DFT results

When the nitrogen–vacancy complex (N(B)–Vac(B)) in hexagonal BN (at the measured lattice, charge -2, spin 1/2, about C1 symmetry, nucleus: B with 3 N at 1.43 to 1.48 Å, 2.39 Å from the atom with the most spin) is calculated with HSE06 (remark: in a test radical the isotropic part was over 25% off the all-electron value), the principal ¹¹B hyperfine value (smallest in size) is -3.82 MHz, the principal ¹¹B hyperfine value (middle in size) is 8.33 MHz, the principal ¹¹B hyperfine value (largest in size) is -10.4 MHz and the core-polarization part of the isotropic ¹¹B hyperfine coupling is -7.99 MHz.